DFT results

crystal; system; method; remark; result
cleavage of the Si-N bond in Si(NH2)(OH)2-NH2 (Si3N4 cluster model) by aqueous HF in the presence of H3PO4; 3 additional explicit water molecules, 1 M preassociated etchant, associative pathway; ωB97M-V/SMD//B3LYP-D4; this method missed its lab check; "free energy of adduct intermediate IM3 with respect to the isolated reactants at 25 °C -85.6 kJ/mol; ΔG‡ of TS4 (Si–N bond scission) measured from the separated reactants at 25 °C -36.8 kJ/mol; Gibbs energy ΔG of the post-reactive complex relative to the reactants at infinite separation (25 °C) -115.1 kJ/mol"
Si–O bond cleavage in SiF3-OGa(OH)2(H2O) (gallium silicate cluster model) by H3PO4 in aqueous solution; 3 additional explicit H₂O, etchant at 1 mol L⁻¹, associative reaction path; LC-ωPBE-D3(BJ)/SMD//B3LYP-D4; "this method missed its lab check; includes the metal's uptake of water; the metal may hold too few waters; forms with a further bridge, which can be much lower, were left out"; "free energy of adduct intermediate IM3 with respect to the isolated reactants at 25 °C -20.4 kJ/mol; Gibbs free energy of the fourth intermediate (adduct) relative to the separated reactants at 25 °C -14.6 kJ/mol; Gibbs energy at 25 °C of the fifth transition state, in which the silicon–oxygen bond breaks, measured from the separate reactants 14.7 kJ/mol; Gibbs energy ΔG of the post-reactive complex relative to the reactants at infinite separation (25 °C) -7.5 kJ/mol"